First-principles data

surface-hydroxylated m-HfO2(-111) (2.3 OH_t and 2.3 OH_br per nm²), surface O atom (bonded to 3 Hf, and to Mg of the adsorbate; 1.2 Å below the adsorbate-free surface's top heavy atom) beside intact adsorbed MgCp2, coverage 0.76 per nm²
functional: r²SCAN+rVV10
remark: partly dissociated, with a bond stretched by over 18%
smallest bond length d(O–Hf): 2.19 Å
longest O–Hf bond: 2.26 Å
surface–adsorbate O–Mg bond length: 2.09 Å